{"formula": "ordered Sn0.5Ge0.5 (110) surface", "sg": "F-43m", "case": "4.4 Å film with H-terminated surfaces", "xc": "DFT (PBE)", "electron affinity [eV]": 3.53}
{"formula": "ordered Mg0.5Zn0.5O (010) surface", "sg": "Pmc2_1", "case": "slab thickness = 17.0 Å", "xc": "revPBE+D3(BJ)", "ionization energy [eV]": 5.86}